compound	space group	case	method	remark	result
gas-phase dissociative ionization e⁻ + BCl(NMe3) → BCl + NMe3⁺ + 2 e⁻	-	-	B2GP-PLYP-D3(BJ)//ωB97X-D3(BJ)	not checked against measurements	thermochemical reaction threshold ΔE(0 K) 8.26 eV
bare monoclinic HfO2(-111)	-	surface Hf atom (bonded to 6 O, and to Cl of the adsorbate; 1.3 Å below the adsorbate-free surface's top heavy atom) beside the adsorbed product of the step MoO2Cl2 → MoO2Cl* + Cl*, coverage 0.76 per nm²	PBEsol ΔSCF on r2SCAN+rVV10 geometries	its lab check passed, but had no case like this; the product may have lower forms; less sure for a transition metal in a compound	Hf 4f7/2 core-level shift with respect to the substrate line 0.09 eV
bare TiN(100)	-	reaction [CH3O]* + Ru(PhEt)(Et-chd) → [CH3O]Ru(PhEt)* + Et-chd (Ru(PhEt)(Et-chd) = (1-ethyl-1,4-cyclohexadiene)(ethylbenzene)ruthenium) at a full inhibitor layer of trimethoxy(propyl)silane (bound by Si(nPr)(OMe)3 → SiC5H13O2* + CH3O*; 1.7 per nm²), 1.78 nm² cell, gas at 10 Pa	transition-state theory on r2SCAN+rVV10	not checked against measurements; a spectator ligand has slipped on or left its metal; from a constrained structure, not a true saddle; its electronic state is in doubt; the separated products may be too high; with estimated vibrations	lg(r_net / s⁻¹) per site, competing pathways excluded, T = 150 °C -22.3; lg(r_net / s⁻¹) per site, competing pathways excluded, T = 250 °C -18.3; lg(r_net / s⁻¹) per site, competing pathways excluded, T = 350 °C -15.6
corundum (Al2O3)	-	Ga(Al) defect, charge -1, spin 1/2, about C3 symmetry, nucleus: O with 4 Al at 1.82 to 2.03 Å, 4.2 Å from the atom with the most spin, mean of 3 alike	HSE	this charge is never the stable one	smallest-magnitude principal value of the ¹⁷O hyperfine tensor -9.22 MHz; ¹⁷O A-tensor eigenvalue of intermediate magnitude -9.26 MHz; ¹⁷O HFC principal value Aii (greatest in magnitude) -11.2 MHz; core spin-polarisation contribution to A_iso(¹⁷O) 0.25 MHz
bare Cu(111)	-	O atom (bonded to Mo, and to 2 Cu of the surface) of intact adsorbed MoO2Cl2, coverage 1.14 per nm²	r2SCAN on r2SCAN+rVV10 geometries	partly dissociated, with a bond stretched by over 18%; at best metastable, as a reacted form is lower	ground-state q_Bader(O) -0.95 e; final-state partial charge on O from Bader analysis, including the charge of the core hole -0.69 e; ΔN_Bader of the adsorbate (core-hole state minus ground state, overestimates charge transfer) 0.84
O⁻ formation from gaseous CrO2Br by electron-induced ion-pair dissociation, leaving CrOBr⁺	-	-	PBE0-D3(BJ)//ωB97X-D3(BJ)	not checked against measurements; the double hybrid and the other functionals disagree; a ground state's spin is unsure	thermochemical reaction threshold ΔE(0 K) 12.00 eV
H2S on the bare Si(111) (2×2) adatom–rest-atom surface	-	coverage 0.65 per nm², intact	ωB97M-V//r2SCAN+rVV10	the same calculation in r2SCAN+rVV10 missed its lab check; at best metastable, as a reacted form is lower in r2SCAN+rVV10	adsorption energy (negative if bound) -0.40 eV
antipolar o-ZrO2 (Pbca) with 3.12% of cation sites occupied by Y and 3.12% by Ta	-	stress-free, one quasi-random Zr30YTaO64 cell	r2SCAN+rVV10	-	mean Y charge state from Bader partitioning, positive for electron loss 2.25 e; mean Zr charge state from Bader partitioning, positive for electron loss 2.69 e; mean Ta charge state from Bader partitioning, positive for electron loss 3.04 e; mean O charge state from Bader partitioning, positive for electron loss -1.34 e
amorphous 3:2:1 indium-gallium-zinc oxide	-	Zn atom (neighbours O at 1.88, 1.95, 2.01 and 2.28 Å; nearest metal Ga at 2.87 Å; 2.53 Å from the defect) at an O vacancy (charge +2; the missing O was bonded to 2 In, 1 Ga and 1 Zn; nearest metals Zn at 2.5 Å, In at 2.8 Å, Ga at 2.8 Å, In at 3.3 Å and In at 3.5 Å)	r²SCAN	not checked against measurements; a learned potential made the glass; includes a lasting rearrangement of the glass; without the cell's charged background, about 0.2 eV higher per unit of positive charge; with the core hole its sign may differ	initial-state chemical shift of the Zn 1s binding energy from its mean in the defect-free film 0.83 eV; Zn 1s binding energy shift without final-state effects, relative to the same atom in the absence of the defect 0.57 eV
the first intermediate in the aqueous oxidation of the Si-Si bond of SiH2(OH)-Si(SiH3)2GeH3 (a cluster model of SiGe) by H2O2	-	3 further explicit waters, etchant at 1 mol/L, multistep oxidation; at this point: adduct	B3LYP-D4/C-PCM	-	Si–Si(leaving group) distance 2.374 angstrom
isolated system of one neutral argon atom and one neutral tantalum atom	-	lowest electronic state found, spin-unrestricted	scalar-relativistic r2SCAN	-	difference between the numbers of majority- and minority-spin electrons at 2.2 Å 5; difference between the numbers of majority- and minority-spin electrons at 2.4 Å 3; difference between the numbers of majority- and minority-spin electrons at 2.6 Å 3; difference between the numbers of majority- and minority-spin electrons at 2.8 Å 3; difference between the numbers of majority- and minority-spin electrons at 3 Å 3; difference between the numbers of majority- and minority-spin electrons at 3.25 Å 3
ordered Hf0.5Zr0.5O2	Pc	La(Zr) defect, polar orthorhombic phase, Hf and Zr in alternate (001) planes, charge +2, spin 3/2, about C1 symmetry, nucleus: Hf with 7 O at 2.02 to 2.32 Å, 5.11 Å from the atom with the most spin	PBEsol on HSE06 geometries	a lower, rearranged state exists; the ground state is unsure; the defect's images may have set the spin's place	Voronoi spin population of the atom -0.007 electrons
a-InGaZnO4 obtained at a quenching rate of 3 K ps⁻¹	-	Ga atom (bonded to 4 O; 2.71 Å from the defect) at an O vacancy holding one H (charge +1; as H on metal; the missing O was bonded to 3 Ga; nearest metals Ga at 1.6 Å, Ga at 2.1 Å, Ga at 2.7 Å, Ga at 2.8 Å and In at 3.3 Å)	r²SCAN	such values missed their lab check; a learned potential made the glass; includes a lasting rearrangement of the glass	⁷¹Ga quadrupolar coupling constant C_Q 17.1 MHz; quadrupolar asymmetry parameter ηQ 0.87
α-quartz SiO2	-	P(Si)-Zr(Si) associate, charge +1	r²SCAN	such values missed their lab check	initial-state Si 2p core-level binding energy shift relative to the pristine crystal for an atom 4.3 Å from the defect center 0.43 eV; initial-state Si 2p core-level binding energy shift relative to the pristine crystal for an atom 4.5 Å from the defect center 1.17 eV; initial-state O 1s core-level binding energy shift relative to the pristine crystal for an atom 5.0 Å from the defect center 0.75 eV
AlCl/Mo(110)	-	-	RPBE//rev-vdW-DF2	the same calculation in rev-vdW-DF2 missed its lab check; some starts fell apart, so it may be short-lived	adsorption energy E_ads (negative = bound) -2.40 eV; formation energy relative to Al(s), HCl(g) and H2(g) -2.06 eV
amorphous Si2N2O (1.7 NH2/nm², 3.4 OH/nm², 3.4 NH/nm²)	-	reaction N-H* + PCl3 → N-PCl2* + HCl, 1.18 nm² cell	r2SCAN+rVV10	not checked against measurements; its edge-sharing tetrahedra may be unusually reactive; one patch of a glass that a learned potential made; the slab has a lower form	overall energy change of reaction from isolated reactants to isolated products -0.21 eV
gaseous Hf(NMe2)(OH)3	-	name: (dimethylamido)trihydroxohafnium	ωB97M-V//ωB97X-D3(BJ)	-	cation energy change on optimisation from the neutral molecule's geometry -0.60 eV
Si–N bond cleavage in Si(CH3)(NH2)2-NHSiH3 (a cluster model of SiCN) by HF together with H3O⁺ in aqueous solution	-	3 further explicit waters, etchant at 1 mol/L, its parts already together, an alternative to the lowest path found, associative path	LC-ωPBE-D3(BJ)/SMD//B3LYP-D4	this method missed its lab check; ωB97M-V's Si-N barriers are far below those from measured etch rates	overall free-energy barrier ΔG‡ (25 °C, largest climb from the reactants or any earlier minimum) 35.6 kJ mol⁻¹
bare Ru(0001) surface	-	reaction HfCp2Cl2 → Hf(C5H5)2Cl* + Cl* (HfCp2Cl2 = dichlorobis(cyclopentadienyl)hafnium) at a full inhibitor layer of acetic acid (bound by AcOH → C2H3O2* + ½ H2; 7.6 per nm²), 1.57 nm² cell, gas at 10 Pa	transition-state theory on optB88-vdW//r2SCAN+rVV10	not checked against measurements; a surface atom is drawn up, over an unknown barrier; an inhibitor lifts off the surface, over an unknown barrier; from a constrained structure, not a true saddle; includes a rearrangement of the surface; the final products' energy is unknown; the inhibitors move aside, over an unknown barrier; with estimated vibrations	lg(r_net / s⁻¹) per site, competing pathways excluded, T = 150 °C -39.6; lg(r_net / s⁻¹) per site, competing pathways excluded, T = 250 °C -32.4; lg(r_net / s⁻¹) per site, competing pathways excluded, T = 350 °C -27.6
2H-MoS2	P63/mmc	V(Mo) defect, net spin 0 μB at charge 0 and 1 μB at charge -1	HSE	the spin is unsure; may be a broken-symmetry spin state; such energies were too low in their lab check	vertical transition energy for radiative electron capture, initial charge state 0 1.15 eV; vertical absorption energy for exciting an electron from the defect at charge -1 to the conduction band 1.20 eV; vertical emission energy for radiative hole capture at charge state -1 0.13 eV; vertical excitation energy from the VBM to the defect level, initial charge state 0 0.19 eV
the gas-phase dissociative electron attachment e⁻ + Ru(C4H6)(CO) → Ru(CO)⁻ + 1,3-C4H6	-	ligand: butadiene	PBE0-D3(BJ)//ωB97X-D3(BJ)	not checked against measurements	thermochemical reaction threshold ΔE(0 K) 1.55 eV
gas-phase dissociation TiCp2Me2 → TiCpMe2 + Cp	-	-	PBE0-D3(BJ)//ωB97X-D3(BJ)	not checked against measurements	0 K bond dissociation energy 3.08 eV
V_OH defect (one H inside an O vacancy) in a-In-Ga-Zn-O with In:Ga:Zn = 4:1:1	-	charge +1, with H bonded to In at 1.80 Å, In at 2.03 Å, and 2.66 Å from the nearest O	r²SCAN	a learned potential made the glass; this method's wavenumbers just missed their lab check	highest-frequency H vibrational mode (harmonic) 1563 cm-1; QB(H) -0.42 e
wurtzite Al0.75Sc0.25N with 6.25% Be on the cation sublattice compensated by V_N on 2.08% of N sites	-	stress-free, one quasi-random Al33Sc12Be3N47 cell	HSE	not checked against measurements	lattice constant a 3.217 angstrom; c-axis lattice parameter 4.998 angstrom